Computed values

At the ωB97X-D3(BJ) level, gaseous FeCpEt(CO)⁻ (doublet, rearranged, anion of: carbonyl(cyclopentadienyl)(ethyl)iron) shows a ZPE correction of 4.237 eV.
At the ωB97X-D3(BJ) level, gaseous InMe2(CH2SiMe3)⁻ (doublet, anion of: dimethyl(trimethylsilylmethyl)indium) shows a ZPE correction of 5.623 eV.